hydroxyl-covered m-HfO2(-111) with terminal OH at 2.3/nm², bridging OH at 2.3/nm² and H2O at 2.3/nm², Sn atom (in C6H18N3Sn; bonded to 3 N, and to 3 O of the surface) of the adsorbed product of the step O-H* + Sn(NMe2)4 → O-Sn(NMe2)3* + HNMe2, coverage 0.76 per nm² / HSE06 ΔSCF on r2SCAN+rVV10 geometries (remark: not checked against measurements; the product may have lower forms) / core-level Sn 3d5/2 binding-energy shift relative to Sn bonded to 4 N in gaseous Sn(NMe2)4 -0.37 eV